According to r²SCAN, Ti₇Nb₈AgC₁₆ [P1̄] has a formation energy of -0.60 eV per atom. According to r²SCAN, CoIr [P6̄m2] has a volume of 12.9 Å³ per atom. At the r²SCAN level, Hf4Cd2O [C2/m] shows a density of 12.12 g/cm³, an energy above competing phases of 127 meV/atom, a cohesive energy of 5.11 eV/atom and a states at Fermi level of 0.68 per eV per atom. At the r2SCAN+rVV10 level, AgSbSe₃ [C2/m] shows an energy of the cheapest swap of two unlike atoms of 0.53 eV.